Computed values

We ran DFT (r2SCAN) on hexagonal MgZr2Zn6 (#191) and found that its elastic constant (C11) is 192 GPa, its elastic constant (C12) is 52.1 GPa, its elastic constant (C13) is 62.3 GPa, its elastic constant (C33) is 138 GPa and its elastic constant (C44) is 64.2 GPa.